Computed values

DFT-PBEsol gives an atomically thin sheet of AsP (C2/m, No. 12) (5L) an average DOS within approximately ±0.2 eV of the Fermi level of 0.121 states/eV per atom.
DFT (r2SCAN) gives the Au3ZnSn3 (0001) surface (R-3, No. 148) (film thickness 11.5 Å) an average DOS within approximately ±0.2 eV of the Fermi level of 0.406 states/eV per atom.